DFT results

Pt9NbSc2 [P4/mmm, no. 123], Ir_Pt (site 2 of 4), on 1 of 18 sublattice sites
functional: DFT-LDA
DOS within ~0.4 eV of E_F: 0.457 states/eV per atom

Pt4HfScSi2 [Amm2, no. 38], Ge_Si (next to 3 Hf and 6 Pt), 12.5% Ge-doped
functional: r2SCAN+SOC
DOS within ~0.4 eV of E_F: 0.301 states/eV per atom

Sn2In3RhSr3 [P31m, no. 157], Va_In (q = 0), cell size N_atoms = 27
functional: r2SCAN+SOC
remark: doubtful: the average over energy may be far from the value at the Fermi level itself, and can even change the other way
DOS within ~0.4 eV of E_F: 0.504 states/eV per atom

Sc2GeTe [R-3m, no. 166], Sc_Ge (q = 0), cell size N_atoms = 28
functional: r²SCAN
DOS within ~0.4 eV of E_F: 0.494 states/eV per atom

Zr3Hf4C7 [R-3m, no. 166], Zr_Hf (q = 0) (site 1 of 2), cell size N_atoms = 42
functional: r2SCAN+SOC
DOS within ~0.4 eV of E_F: 0.130 states/eV per atom

Sn6Ir5Mn [P321, no. 150], two solute atoms far from each other
functional: MS2
DOS within ~0.4 eV of E_F: 0.509 states/eV per atom
spin polarisation in the vicinity of the Fermi level: -14.73 %
total magnetization of the cell: 7.261 μB
maximum local spin moment: 3.602 μB

pyrochlore Ru2Sm2O7, N_O (next to 4 Sm), on 1 of 28 sublattice sites
functional: GGA-PBEsol
DOS within ~0.4 eV of E_F: 1.545 states/eV per atom
spin polarisation in the vicinity of the Fermi level: 67.78 %
total magnetization of the cell: 36.18 μB
maximum local spin moment: 4.978 μB

B3NPAs [Cm, no. 8], Va_B (q = 0) (next to 2 N), cell size N_atoms = 24
functional: WC
DOS within ~0.4 eV of E_F: 0.191 states/eV per atom

NiCo3SiGe [Pmn21, no. 31]
functional: HSE12s
DOS within ~0.4 eV of E_F: 0.253 states/eV per atom
spin polarisation in the vicinity of the Fermi level: -10.81 %
maximum local spin moment: 1.918 μB

Al5AsTeSe3 [Imm2]
functional: GGA-PBEsol
DOS within ~0.4 eV of E_F: 0.335 states/eV per atom
VRH shear modulus G: 29.46 GPa
VRH Young's modulus: 77.44 GPa
largest normal-mode wavenumber at the simulation cell's Brillouin-zone center: 275.9 cm^-1
ν_H: 0.314
polycrystalline longitudinal sound velocity: 4.800 km s⁻¹

AgPt2Mo9 [P2/m, no. 10], Pt_Mo (q = 0) (site 1 of 4), cell size N_atoms = 24
functional: HSE
DOS within ~0.4 eV of E_F: 0.587 states/eV per atom

AgPt6Zr [P4/mmm, no. 123]
functional: HSE
DOS within ~0.4 eV of E_F: 0.633 states/eV per atom

Au3PdLa2Ge4 [P4mm, no. 99], In_Au (5-fold site), on 1 of 12 sublattice sites
functional: HSE
DOS within ~0.4 eV of E_F: 0.305 states/eV per atom

Pd2Si [P31m, no. 157]
functional: TM
DOS within ~0.4 eV of E_F: 0.223 states/eV per atom

V8Ti3Zr [P3m1, no. 156]
functional: r²SCAN
DOS within ~0.4 eV of E_F: 1.799 states/eV per atom

SnRhZr [P-62c, no. 190], Ir_Rh (9-fold site), on 1 of 12 sublattice sites
functional: r2SCAN+SOC
DOS within ~0.4 eV of E_F: 0.357 states/eV per atom